MoO2Cl2* → MoO2Cl* + Cl* on Mo(110) precovered with 14.3 Zn/nm², periodic surface cell of 1.12 square nanometres / harmonic transition-state theory on RPBE//rev-vdW-DF2 (remark: may be too fast, as any rise to the separated fragments isn't counted) / decadic logarithm of the forward rate coefficient in s⁻¹ at 200 °C 11.2 / decadic logarithm of the forward rate coefficient in s⁻¹ at 300 °C 11.5 / decadic logarithm of the forward rate coefficient in s⁻¹ at 400 °C 11.7 / reactive sticking coefficient at 300 °C (log10) -6.2
threefold-coordinated Ge with two Si and one Ge neighbours and an unpaired dangling bond, near SiO2 on relaxed Si0.25Ge0.75(001), d_int = 0.9 Å (in Si0.25Ge0.75, from interface #1) / r2SCAN meta-GGA (remark: one site in one model; the same calculation in HSE06 failed its lab check on Si and SiC) / trap energy E_T − E_V for the 0/-1 transition, with respect to the Si0.25Ge0.75 valence band 0.01 eV
bare Cu(111), reaction [C5H7O2]* + Hf(NMe2)4 → NMe2* + [C5H7O2]Hf(NMe2)3* (Hf(NMe2)4 = tetrakis(dimethylamido)hafnium) at a full inhibitor layer of acetylacetone (enol) (bound by Hacac → C5H7O2* + ½ H2; 2.7 per nm²), 1.48 nm² cell / r2SCAN+rVV10 (remark: not checked against measurements; an unconfirmed saddle) / ΔE_TS (vs. separated reactants) -0.52 eV
a-In-Zn-O (cation ratio In:Zn = 1:1), In atom (bonded to 6 O; to 5 O without the defect; 2.80 Å from the defect) at interstitial H (charge -1; as a hydroxyl; nearest metals Zn at 2.7 Å, In at 2.7 Å, In at 2.8 Å, Zn at 2.8 Å and In at 3.0 Å) / r2SCAN meta-GGA (remark: such values missed their lab check, which had only other elements; a learned potential made the glass; it may ionize in a larger cell; metals trap two of the electrons, and in HSE06 such forms are almost never as stable as charge +1; includes a lasting rearrangement of the glass) / C_Q (e²qQ/h) of ¹¹⁵In 230 MHz / η_Q 0.30
aqueous conversion of [Hf(NO2)(OH)3(H2O)2] (distorted octahedral, singlet, ligand bound by 1 O) to [Hf(NO2)(OH)3(H2O)3] (pentagonal bipyramidal, singlet, ligand bound by 1 N), balanced by liquid water; ligand, in any protonation state: nitrite / r2SCAN-D4/SMD//B3LYP-D4 with no outer waters (remark: not checked against measurements) / standard Gibbs energy change at 25 °C 29.8 kJ/mol
InGaZnO4 [P2/m], Mg on Zn's site next to a vacancy of O, with its cations ordered, on the O site with 3 In + 1 Zn neighbours at a mean 2.12 Å, net spin 0 μB at charge +2 and 1 μB at charge +1 / HISS (remark: one charge is never the lowest (negative U); the pair isn't bound at some charges; this method missed its lab check) / (+2/+1) charge transition level above the VBM 3.32 eV / (+2/+1) charge transition level below the CBM 0.72 eV
amorphous In-Ga-Zn-O (In:Ga:Zn = 4:2:3), O atom (bonded to 2 In, 1 Ga and 1 Zn; 2.82 Å from the defect) at an O vacancy holding one H (charge -1; as H on metal; the missing O was bonded to 1 In, 1 Ga and 2 Zn; nearest metals In at 1.4 Å, In at 2.1 Å, In at 2.1 Å, Zn at 3.0 Å and Ga at 3.4 Å) / HSE06 on r2SCAN geometries (remark: such values missed their lab check; a learned potential made the glass; metals trap two of the electrons, and in HSE06 such forms are almost never as stable as charge +1) / NQCC C_Q for ¹⁷O -2.34 MHz
rutile TiO2 with 1 Ca for Ti and 2 Ta for Ti in 8 formula units, lowest arrangement found, stress-free, space group Cm / DD-PBE0 on r2SCAN+rVV10 geometries (remark: not checked against measurements) / calculated band gap 3.54 eV
one Fe atom on free-standing monolayer 1H-MoS2 with three empty S columns about one ring / RPBE on r2SCAN+rVV10 geometries (remark: not checked against measurements; assumes that the spin changes freely; leaving the opening costs more) / penetration barrier through the sheet from the landing site 1.36 eV
amorphous Ta2O5 with 4.7 OH per nm², reaction C5H7O2* + H2O → Hacac + OH* at a full inhibitor layer of acetylacetone (enol) (bound by Hacac + OH* → C5H7O2* + H2O; 3.1 per nm²), 1.27 nm² cell / HSE06-D3(BJ)//r2SCAN+rVV10 (remark: r2SCAN+rVV10 missed its lab check on layers' densities and losses; one patch of a glass that a learned potential made; the slab has a lower form) / final-state energy with products adsorbed, relative to reactants at infinite separation -0.39 eV / overall reaction energy, separated reactants to separated products 1.01 eV / energy of the separated products relative to the separated reactants, with surface annealing 0.87 eV / desorption energy of the gaseous by-product 1.40 eV
O vacancy with 2 added F atoms near the amorphous Al2O3/amorphous InGaZn4O7 interface, within non-crystalline Al2O3, 0.2 Å from interface no. 1 / HISS (remark: one site in one model; a metastable level in HSE06; the same calculation in HSE06 missed its lab check) / defect level (+2/+1) above E_V of a-InGaZn4O7 1.13 eV / defect level (+1/0) above E_V of a-InGaZn4O7 1.06 eV
hydroxylated monoclinic HfO2(-111), with 2.3 terminal OH and 2.3 bridging OH per nm², C atom (in C6H16HfN2; bonded to 3 H and N; C-N 1.45 Å) of the adsorbed product of the step O-H* + O-Hf(NEtMe)3* → (O)2Hf(NEtMe)2* + HNEtMe (earlier: Hf(NEtMe)4 binds at O-H and loses NEtMe as HNEtMe), coverage 0.76 per nm² / HSE06 ΔSCF on r2SCAN+rVV10 geometries (remark: its lab check passed, but had no case like this; the product may have lower forms) / binding energy E_b of the carbon 1s level with respect to the vacuum level of the surface without adsorbates (calibrated to one measured line) 290.63 eV
Ti at the (10-12)[1-210] symmetric tilt grain boundary of hcp Ru, one impurity atom per 0.69 nm² / r2SCAN meta-GGA (remark: not checked against measurements) / E(solute at its most stable site on either fracture surface) − E(solute on a substitutional site in bulk Ru) -0.55 eV
platinum (111) surface, bare before adsorption, with 15.0 × 10¹⁴ H atoms/cm² adsorbed, in-plane supercell area: 0.80 nm2 / r2SCAN+rVV10 (remark: a rebuilt layer, which a real surface needn't reach; from a provisional projection; r2SCAN+rVV10's magnetism here may be an artefact) / mean H-Pt ICOHP for added hydrogen bonded to 1 Pt -3.88 eV / average H–Pt ICOBI of added H atoms coordinated to 1 Pt 0.65
aqueous [Ni(C6H4O2)2(H2O)2]²⁻, octahedral, triplet, ligand bound by 4 phenolic O; ligand, in any protonation state: catecholate / B3LYP-D4/C-PCM with no outer waters / shortest bond length from Ni to the ligand's phenolic O 2.021 Å / longest bond length from Ni to the ligand's phenolic O 2.067 Å / shortest Ni–O(water) distance 2.195 Å / longest Ni–water bond distance 2.374 Å
t-Hf0.5Zr0.5O2:Ga (P42/nmc) with 6.25% Ga on the cation sublattice and 1.56% charge-compensating V_O on the O sublattice, relaxed lattice parameters and positions (zero stress), one Hf15Zr15Ga2O63 SQS, no configurational averaging / r2SCAN+rVV10 (remark: this method missed its lab check; linear only in small fields) / tr(ε^S)/3 (static, relative) 54.2 / lowest eigenvalue of the clamped static dielectric tensor 18.7 / intermediate principal value of the clamped static dielectric tensor 61.0 / maximum principal static dielectric constant, strain-clamped 83.0
amorphous Ga2O3, O atom (bonded to 3 Ga; 3.52 Å from the defect) at an O vacancy holding one H (charge +1; as H on metal; the missing O was bonded to 3 Ga; nearest metals Ga at 1.8 Å, Ga at 2.0 Å, Ga at 2.9 Å, Ga at 3.0 Å and Ga at 3.4 Å) / HSE06 on r2SCAN geometries (remark: such values missed their lab check; a learned potential made the glass) / NQCC C_Q for ¹⁷O 4.60 MHz
H-Si(110) surface with each top Si atom singly terminated, etch step (*Si)SiF3 + HF(g) + NH3(g) → *SiH + NH3(g) + SiF4(g) (HF breaking the last Si-Si back bond, with NH3 as the proton's relay; once the site has reacted with 2 HF), lateral cell size: 1.25 nm² / r2SCAN+rVV10 (remark: this method missed its lab check on barriers) / activation barrier (from an intermediate) 0.47 eV / transition state energy E_TS referenced to the free reactants -0.49 eV / effective barrier (largest energy rise from an earlier to a later state along the pathway, including desorption) 0.47 eV
isolated neutral Cr–Mo atom pair, most stable electronic state found within the spin-unrestricted approach / scalar-relativistic r2SCAN (remark: spin-contaminated, so the true ground state's may differ) / N↑ − N↓ at 1.8 Å separation 0.00 / N↑ − N↓ at 2 Å separation 0.00
a free-standing (100) film of 7 cation layers cut from body-centred tetragonal (P42/mnm) GaN, indexed on a 5.5 × 5.5 × 3.2 Å cell, bare / r2SCAN+rVV10 (remark: this method missed its lab check) / bulk-referenced out-of-plane strain between cation planes 1 and 2 (labeled from the surface, two-face average) -4.3 % / bulk-referenced out-of-plane strain between cation planes 2 and 3 (labeled from the surface, two-face average) -1.0 % / bulk-referenced out-of-plane strain between cation planes 3 and 4 (labeled from the surface, two-face average) -0.4 %
the reaction cyclo[CH(SiCl3)CHCHCHCH]* → cyclo[CH(SiCl2)CHCHCHCH]* + Cl* on Sc/Si-terminated ScSi(010) (axes c < a < b) / harmonic transition-state theory on rev-vdW-DF2 (remark: this method missed its lab check on barriers) / decadic logarithm of the forward rate coefficient in s⁻¹ at 200 °C 9.5 / decadic logarithm of the forward rate coefficient in s⁻¹ at 300 °C 9.9 / decadic logarithm of the forward rate coefficient in s⁻¹ at 400 °C 10.3 / reactive sticking coefficient at 300 °C (log10) 0.0
Rh [Fm-3m], hop of a single Ru impurity into an adjacent Rh vacancy, migration path of 2.69 Å, initial-to-final site vector (0, 0.5, 0.5) in crystal coordinates / PBEsol + a wind-force scattering model (remark: the same calculation in r2SCAN missed its lab check; not relaxed in its magnetic state; its sign is often wrong in transition metals) / electron-wind coefficient K = Z*_wind ρ for current along the jump (negative for a push along the electron flow) 57 μΩ-cm
Si at the coincidence interface of Ir(111) with two sheets of graphene, one solute atom per 0.83 nm², matched at 13:16 surface cells, rotated by 13.9°, graphene strained by -0.5% and -0.5% / r2SCAN+rVV10 (remark: the same calculation in r2SCAN missed its lab check; an idealized interface, with no sites tried inside the graphene) / Rice-Wang change in work of separation per solute atom, solute on the Ir fracture surface (negative if embrittling) -0.14 eV / change in work of separation per unit area (solute on the Ir fracture surface) -0.03 J m⁻²
gaseous Mo(CH3O)(OH)F2 / PBE0-D3(BJ)//ωB97X-D3(BJ) / singlet–triplet energy difference (singlet minus triplet) 41.0 kJ/mol
a 5-atom Ni cluster on bare NiAl(110), lowest flat-lying form / r2SCAN+rVV10 / shortest Ni-Ni bond length in the cluster 2.31 Å / shortest bond length to surface Al 2.27 Å / net Bader charge of the cluster -2.12 e / total Hirshfeld spin moment of the cluster 3.5 Bohr magnetons / adhesion energy relative to the free cluster frozen in its supported geometry (positive = bound) 10.52 eV
HfNi3 [P63/mmc], r2SCAN structure / LAK + Boltzmann transport with a constant mean free path (remark: not checked against measurements) / transverse orbital magnetoresistance Δρ/ρ at Bλ = 100 T nm (averaged over three axes) 1.4 % / transverse orbital magnetoresistance Δρ/ρ at Bλ = 1000 T nm (averaged over three axes) 57 % / longitudinal orbital MR (three-axis average, field × mean free path = 100 T nm) 0.35 % / longitudinal orbital MR (three-axis average, field × mean free path = 1000 T nm) 7.9 %
aqueous complexation reaction [Ru(NH2OH)2(H2O)4]3+ + NH2OH = [Ru(NH2OH)3(H2O)3]3+ + H2O, ligand, in any protonation state: hydroxylamine / ωB97M-V/SMD//B3LYP-D4 with no outer waters (remark: this method missed its lab check; the method's mean absolute error on like measurements is 8.1 log units) / log10 of the association constant at 25 °C 7.6 / standard molar Gibbs energy of reaction at 25 °C -43.3 kJ/mol
bare Co(0001), Cl atom (bonded to 3 Co of the surface) of reacted SiHCl3 (split into Cl2Si (on Co), H (on Co) and Cl (on Co)), coverage 1.19 per nm² / PBEsol ΔSCF on r2SCAN+rVV10 geometries (remark: its lab check passed, but had no case like this; other products may be lower) / Cl 2p3/2 core-level binding energy (CLBE, Fermi-level reference, aligned to one measured peak) 198.67 eV
amorphous In-Zn oxide (In:Zn = 5:1), O atom (bonded to 3 In and 1 Zn; 2.60 Å from the defect) at an O vacancy holding two H (charge 0; as two H on metals; the missing O was bonded to 4 In and 1 Zn; nearest metals Zn at 1.7 Å, In at 2.4 Å, In at 2.6 Å, In at 2.7 Å and In at 2.7 Å) / r2SCAN meta-GGA (remark: such values missed their lab check; a learned potential made the glass) / NQCC C_Q for ¹⁷O -2.06 MHz / η_Q 0.52
two-HF pathway for Si–N cleavage of the silicon nitride model cluster Si(NH2)3-NHSiH3 in water, extra explicit H2O: 3, etchant: 1 mol/L, preassociated, mechanism: associative, path: alternative to lowest found / ωB97M-V/C-PCM//B3LYP-D4 (remark: this method missed its lab check; ωB97M-V's Si-N barriers are far below those from measured etch rates) / largest free energy barrier at 25 °C measured from the reactants or any preceding minimum 42.7 kJ/mol
NH3* + O* -> NH2* + OH* step on the Si-terminated NiSi2(111) slab / optB88-vdW//rev-vdW-DF2 (remark: the same calculation in rev-vdW-DF2 missed its lab check; no saddle, as the path falls straight to the products; the top lies below the separated reactants or products) / barrier along the proposed path, relative to the separately adsorbed reactants -0.69 eV
elementary step Si2H6_ad → 2 SiH3_ad on Ir(111) with a Si precoverage of 7.8 × 10¹⁴ atoms/cm², periodic surface cell of 1.03 square nanometres / rev-vdW-DF2 / stretched Si–Si distance of the dissociating bond in the transition state 2.50 Å / magnitude of the TS imaginary frequency with the slab atoms held fixed 197 1/cm / total net Bader charge of the adsorbed species in the TS geometry 0.09 e / ΔZPE‡ (forward) -0.01 eV